DFT results

According to DFT (PBEsol), FePTe (P21/c) has a volume of 16.1 Å³/atom.
At the EAM (force field) level, Al₃Ag₇ (C2/m) shows a bulk elastic modulus of 99 GPa.
Measurements on USb2 (ZrSiS type, P4/nmm) find an ordered moment of 1.9 μB (for U). According to r2SCAN meta-GGA, USb₂ (Pnma) has a density of electronic states g(E) within roughly 0.4 eV on either side of the Fermi level of 0.809 states/eV per atom, a spin polarization near the Fermi level of 56.56 % and a maximum atom-resolved spin moment of 2.405 μ_B.
According to HSE06 hybrid DFT, Mo₂VTi₂ (R3̄m) (at 6 GPa) has a density of electronic states g(E) within roughly 0.2 eV on either side of the Fermi level of 0.943 states/eV per atom.
At the MACE-MPA-0 (machine-learned potential) level, W₂LaSi₂C (P4/mmm) shows an elastic tensor component C44 of 81.20 GPa, a ν (Hill average) of 0.295, a polycrystalline longitudinal sound velocity of 5.619 km/s, a transverse wave speed cT in a polycrystalline solid of 3.032 km/s and an elastic-constant Debye temperature TD of 395.9 K.
According to DFT (PBEsol), InCuSTe (R3m) has a density of electronic states g(E) within roughly 0.2 eV on either side of the Fermi level of 0.275 states/eV per atom, a shear modulus (VRH average) of 15.25 GPa, a VRH-averaged elastic modulus E of 42.14 GPa, an elastic tensor component C11 of 81.23 GPa, an elastic tensor component C12 of 56.38 GPa and an elastic tensor component C13 of 40.73 GPa.
According to MN15-L, HfNa₂Cs₂S₄ (C222) has a directionally averaged hole effective mass (harmonic mean) of 1.942 m_0.
At the rVV10 level, CH₃F (P2₁/c) shows a lattice parameter a of 3.858 Å, a lattice constant b of 7.441 Å, a unit-cell edge length c of 6.656 Å, a calculated density of 1.288 g/cm3, a mean nearest-neighbour distance of 1.162 Å and a β angle of the conventional unit cell of 113.2 deg.
According to OFR2, In4B2N5As (P3m1) has a computed Eg of 0.00 eV.
At the HSE06+BSE level, AlNa₂H₅ (P4/mmm) (+2.4% biaxial strain in the (110) plane) shows a binding energy of the first direct exciton of 0.722 eV.
According to DFT (PBEsol), AlInB₂Sb₄ (I4̄2m) (remark: without LO-TO splitting) has a top zone-centre optical mode of 506 1/cm.
According to DFT (PBEsol), Cs2ScAgBr6 (Fm-3m) has a ΔEf of -1.66 eV/atom.